At the optB88-vdW//rev-vdW-DF2 level, the reaction Si2H6* → SiH3SiH2* + H* on Ni/Si-terminated NiSi(111) precovered with 0.6 iPr-dad per nm² (1.54 nm² cell, iPr-dad: 1,4-diisopropyl-1,4-diazabutadiene) (remark: the same calculation in rev-vdW-DF2 missed its lab check on clean surfaces' barriers) shows a reverse activation barrier from the separately adsorbed products of 1.51 eV and an energy of the transition state relative to the gas-phase reactant of -0.32 eV.
At the rev-vdW-DF2 level, the reaction Rh(EtCp)(cod)* + H* → Rh(cod)* + EtCpH* on Rh(211) (EtCpH: 1-ethylcyclopentadiene, cod: 1,5-cyclooctadiene) (remark: the saddle is only one stage's, and another may be higher; a lower path, on which other bonds change too, may exist; the barrier may be far too high, as the path may not begin at the reactant's lowest pose; DFT didn't follow the whole path) shows a Rh-C distance in the transition state (breaking bond) of 2.17 Å, a C-H distance in the transition state (forming bond) of 1.45 Å, a magnitude of the transition state's imaginary frequency (rigid slab) of 872 cm-1, a net Bader charge on the adsorbate in the transition state of -0.18 e and a zero-point correction to the forward barrier of -0.02 eV.
According to r²SCAN, interstitial oxygen near the interface between amorphous HfO₂ and the underlying amorphous In₂O₃ (interface 2, depth 5.0 Å into a-In₂O₃, CN(In) = 2 and CN(O) = 1 for charge +2, CN(In) = 3 for charge -2) (remark: one site in one model; includes a wider rearrangement of the stack; the defect moves or rebonds away from this site; not converged with the cell's size; its depth differs with its charge; the same calculation in HSE06 missed its lab check) has an effective correlation energy U (charge +1) of -0.77 eV and an effective correlation energy U (charge 0) of 1.04 eV.
At the RPBE//r2SCAN+rVV10 level, the ligand transfer O* + BF3 → O-BF2* + F*, which hands F to a top Y atom (originally bonded to 5 O) on clean Y₂O₃(111) surface of the bixbyite phase (1.94 nm² surface cell) (remark: not checked against measurements; the ligand ends on another atom) shows an activation barrier (from the adsorbed state) of 0.39 eV, a transition-state energy (relative to the separated reactants) of -1.60 eV and a reverse barrier of 0.58 eV.
At the collision theory for hard spheres 5 Å across level, the gas-phase insertion Pt(CH3)2(cod) + SiHCl → Pt(SiHClCH3)(CH3)(cod) (cod: 1,5-cyclooctadiene) (remark: not checked against measurements; no saddle was found, and the real rate may be far lower; may be far slower at low pressure) shows a log10 of an upper bound on the rate constant in cm³ molecule⁻¹ s⁻¹ (100 °C, high-pressure limit) of -9.5, a log10 of an upper bound on the rate constant in cm³ molecule⁻¹ s⁻¹ (200 °C, high-pressure limit) of -9.5, a log10 of an upper bound on the rate constant in cm³ molecule⁻¹ s⁻¹ (300 °C, high-pressure limit) of -9.4 and a log10 of an upper bound on the rate constant in cm³ molecule⁻¹ s⁻¹ (400 °C, high-pressure limit) of -9.4.
According to r2SCAN on HSE06 geometries, the complex formed by a Sc dopant on a Zr site and a Cl dopant on an O site in monoclinic ZrO₂ (charge -1, spin 1/2, on the O site with 3 Zr at a mean 2.09 Å, about C1 symmetry, nucleus: Zr with 7 O at 2.05 to 2.30 Å, 5.6 Å from the atom with the most spin) has a net spin on the atom (in its Voronoi cell) of 0.007 electrons.
At the BEEF-vdW on rev-vdW-DF2 geometries level, an ordered monolayer of the alkyne C10H18 (R-C≡CH → RCC* + ½ H2, R = octyl) on bare Al(111) (4.15 molecules per nm², 2 per cell) (remark: not checked against measurements) shows a work function of the uncoated surface of 4.27 eV.
According to ωB97X-D3(BJ), gaseous TaH3CpBr has a dipole moment of 3.95 D.